Computed values

Within r²SCAN+rVV10 and r²SCAN, Ba3Ag2S4 (C2/m) is found to have a centre of the most intense infrared absorption band of 139 1/cm, an intensity of the strongest IR band of 715 km/mol, a total integrated IR intensity of 2898 km/mol and a highest infrared-active longitudinal optical mode frequency of 270 1/cm. the silver aluminum sulfide AgAl₅S₈ (F4̄3m, no. 216) was studied in r2SCAN meta-GGA, where its maximum longitudinal piezoelectric coefficient e_33* equals 0.23 C/m², its effective d_33 along the optimum direction equals 2.1 pC/N, its highest shear-mode piezoelectric charge coefficient equals 3.7 pC/N, its absolute value of the hydrostatic piezoelectric modulus d_h equals 0.0 pC/N, its longitudinal g_max equals 21.7 mV m/N and its (k_t²)_max equals 0.3 %. Within r2SCAN meta-GGA, the copper magnesium oxide Cu₂MgO₄ (R3m, no. 160) (temp. 600 K) is found to have an intragranular κ_lat along the a axis (grain size 100 nm) of 4.4 W/mK, a κ_L ∥ b (within one 100 nm grain) of 4.4 W/mK and a κ_L ∥ c (within one 100 nm grain) of 4.0 W/mK. Within r²SCAN+SOC, holes in Cd₄SeS₃ (R3m, no. 160) is found to have a thermopower at 300 K for a doping level of 1e+18 cm⁻³ of 452 μV K⁻¹, a thermopower at 300 K for a doping level of 1e+19 cm⁻³ of 256 μV K⁻¹, a thermopower at 300 K for a doping level of 1e+20 cm⁻³ of 86 μV K⁻¹ and a thermopower at 300 K for a doping level of 1e+21 cm⁻³ of 35 μV K⁻¹. Within r²SCAN+U, FeCo₂GeO₆ (R3, no. 146) (temp. 600 K) is found to have a median phonon mean free path for heat conduction of 30 nm, a median velocity of the phonons responsible for heat conduction of 3.9 km/s and a κ-weighted median phonon relaxation time of 6.0 ps. GaSO₄F (C2/c, no. 15) was studied in r2SCAN meta-GGA, where its ΔE_hull equals 0.0 meV per atom, its cohesive energy E_c equals 4.44 eV atom⁻¹ and its mass density equals 3.91 g/cc. Within r²SCAN+rVV10, Ba₄KSb₃O (I4/mcm, no. 140) is found to have a per-axis rms displacement of K atoms from equilibrium at 0 K of 0.069 Å, a per-axis rms displacement of Ba atoms from equilibrium at 0 K of 0.042 Å, a per-axis rms displacement of Sb atoms from equilibrium at 0 K of 0.043 Å and a per-axis rms displacement of O atoms from equilibrium at 0 K of 0.066 Å. SrSbAsO6 (P312) was studied in r2SCAN meta-GGA (remark: signs depend on the cell's orientation), where its r22 (electronic contribution) equals -0.43 pm/V and its r41 (electronic contribution) equals 0.00 pm/V.